Simulation summary

At the LDA level, Co substituting for Sc at the Σ3 (112)[1-10] symmetric tilt grain boundary in L12 Al3Sc (1.22 solute atoms per nm²) (remark: the functionals differ on the solute's moment) shows a magnetic moment of the Co solute of 0.00 μB.
According to PBEsol, Co substituting for Al at the Σ5 (210)[001] symmetric tilt grain boundary in CsCl-type NiAl (1.36 solute atoms per nm²) (remark: the functionals differ on the solute's moment) has a magnetic moment of the Co solute of 1.01 μB.
At the PBEsol level, Co on the Si site at the Σ9 (221)[1-10] symmetric tilt GB in CaF₂-type CoSi2 (solute coverage of 0.79 nm⁻²) (remark: a lower, rearranged form isn't counted; the functionals differ on the solute's moment) shows a magnetic moment of the Co solute of 0.00 μB.